Computed values

At the r2SCAN level, BaPd2P4 (No. 139) shows an electronic DOS at the Fermi energy of 0.24 per eV per atom.
At the r2SCAN level, LaYAl3 (Cmcm) shows an electronic DOS at the Fermi energy of 0.53 per eV per atom.
At the r2SCAN level, LuPa2O6 (Immm) shows an electronic DOS at the Fermi energy of 0.33 per eV per atom.
According to r2SCAN, Au4GaSn2Sb (No. 10) has an electronic DOS at the Fermi energy of 0.44 per eV per atom.
According to r2SCAN, ScHfZr4 (Immm) has an electronic DOS at the Fermi energy of 0.50 per eV per atom.
According to r2SCAN, LaAuAsF (P4/nmm) has an electronic DOS at the Fermi energy of 0.007 per eV per atom.
At the r2SCAN level, Sr3Au4Al4 (No. 71) shows an electronic DOS at the Fermi energy of 0.41 per eV per atom.
At the r2SCAN level, YbPd (No. 62) shows an electronic DOS at the Fermi energy of 2.11 per eV per atom.
According to r2SCAN, Sr2NiIrZn6 (No. 166) has an electronic DOS at the Fermi energy of 0.40 per eV per atom.
At the r2SCAN level, Sc3TiC2Se2 (No. 156) shows an electronic DOS at the Fermi energy of 0.35 per eV per atom.
At the r2SCAN level, MnPd5Au6 (No. 65) shows an electronic DOS at the Fermi energy of 0.38 per eV per atom.
At the r2SCAN level, La3MgC (No. 12) shows an electronic DOS at the Fermi energy of 0.86 per eV per atom.
At the r2SCAN level, Sc2Zn3 (Cmcm) shows an electronic DOS at the Fermi energy of 0.57 per eV per atom.
According to r2SCAN, ScMoN2 (R-3m) has an electronic DOS at the Fermi energy of 0.22 per eV per atom.
At the r2SCAN+U level, Sr2Ca6Mn7FeO24 (Amm2) shows an electronic DOS at the Fermi energy of 0.078 per eV per atom.
According to r2SCAN, LaCuIn2 (No. 139) has an electronic DOS at the Fermi energy of 0.49 per eV per atom.
According to r2SCAN, LiTb5Sn3 (No. 193) has an electronic DOS at the Fermi energy of 0.57 per eV per atom.
At the r2SCAN level, Cu2MgO4 (P3m1) shows an electronic DOS at the Fermi energy of 0.17 per eV per atom.
At the r2SCAN level, Mg2Pt2Ga3 (No. 12) shows an electronic DOS at the Fermi energy of 0.25 per eV per atom.
According to r2SCAN, AlTi4Se8 (No. 216) has an electronic DOS at the Fermi energy of 0.18 per eV per atom.
According to r2SCAN, Sc3PdZn2 (P-3m1) has an electronic DOS at the Fermi energy of 0.63 per eV per atom.
At the r2SCAN level, VFeCo2 (No. 166) shows an electronic DOS at the Fermi energy of 0.77 per eV per atom.
According to r2SCAN, AgAu3 (Cmmm) has an electronic DOS at the Fermi energy of 0.27 per eV per atom.
According to r2SCAN, AgAu4Bi (No. 191) has an electronic DOS at the Fermi energy of 0.33 per eV per atom.
According to r2SCAN, V6CrFe5 (No. 71) has an electronic DOS at the Fermi energy of 0.66 per eV per atom.
At the r2SCAN level, UZr4N5 (No. 87) shows an electronic DOS at the Fermi energy of 0.39 per eV per atom.
At the r2SCAN level, In2Ta2NbSe6 (No. 155) shows an electronic DOS at the Fermi energy of 0.30 per eV per atom.
At the r2SCAN level, HfRh2IrB (No. 123) shows an electronic DOS at the Fermi energy of 0.038 per eV per atom.
At the r2SCAN+rVV10 level, Pd3Te8 (R-3) shows an electronic DOS at the Fermi energy of 0.47 per eV per atom.
According to r2SCAN, YRh3Si2 (No. 74) has an electronic DOS at the Fermi energy of 0.16 per eV per atom.
At the r2SCAN level, Ta2Mo2C3 (No. 12) shows an electronic DOS at the Fermi energy of 0.40 per eV per atom.
At the r2SCAN level, Sc2MnRh9 (No. 123) shows an electronic DOS at the Fermi energy of 0.78 per eV per atom.